DFT results

Compound  System  Theory  Remark  Result
the gas-phase reaction BMe(NMe2)2 → BMe(NMe2) + NMe2  -  ωB97M(2)//PBE0-D3(BJ)  not checked against measurements  BDE at 298 K 460.0 kJ/mol
gas-phase reaction Fe(CO)4(thf) → Fe(CO)4 + THF  thf: tetrahydrofuran  ωB97M-V//PBE0-D3(BJ)  this method missed its lab check; unsure, as CCSD(T) disagrees; a ground state's spin is unsure  BDE at 298 K 65.5 kJ/mol; reaction Gibbs energy, Δ_rG, at T = 298 K and p = 1 bar 9 kJ/mol; reaction Gibbs energy, Δ_rG, at T = 500 K and p = 1 bar -30 kJ/mol; reaction Gibbs energy, Δ_rG, at T = 700 K and p = 1 bar -70 kJ/mol
the gas-phase reaction PCl2(OMe) → PCl2 + OMe  -  CCSD(T)//PBE0-D3(BJ)  not checked against measurements  BDE at 298 K 366.9 kJ/mol
gas-phase reaction Cu(iPr-amd)2 → Cu(iPr-amd) + iPr-amd  iPr-amd: N,N'-diisopropylacetamidinato  ωB97M(2)//PBE0-D3(BJ)  not checked against measurements  BDE at 298 K 253.1 kJ/mol
gas-phase reaction TeH(vinyl) → TeH + vinyl  -  ωB97M-V//PBE0-D3(BJ)  not checked against measurements; spin-orbit coupling is treated only roughly  BDE at 298 K 250.1 kJ/mol; reaction Gibbs energy, Δ_rG, at T = 298 K and p = 1 bar 208 kJ/mol; reaction Gibbs energy, Δ_rG, at T = 500 K and p = 1 bar 179 kJ/mol; reaction Gibbs energy, Δ_rG, at T = 700 K and p = 1 bar 151 kJ/mol
gas-phase reaction TaCl4(OiPr) → TaCl3(OiPr) + Cl  -  ωB97M(2)//PBE0-D3(BJ)  -  BDE at 298 K 381.9 kJ/mol
gas-phase reaction ZrH(OMe)3 → ZrH(OMe)2 + OMe  -  ωB97M-V//PBE0-D3(BJ)  not checked against measurements  BDE at 298 K 492.4 kJ/mol; reaction Gibbs energy, Δ_rG, at T = 298 K and p = 1 bar 440 kJ/mol; reaction Gibbs energy, Δ_rG, at T = 500 K and p = 1 bar 402 kJ/mol; reaction Gibbs energy, Δ_rG, at T = 700 K and p = 1 bar 363 kJ/mol
gas-phase reaction Ga(acnac)3 → Ga(acnac)2 + acnac  acnac: 4-methylamino-3-penten-2-onato  ωB97M(2)//PBE0-D3(BJ)  not checked against measurements; the program warned about an electronic state  BDE at 298 K 408.4 kJ/mol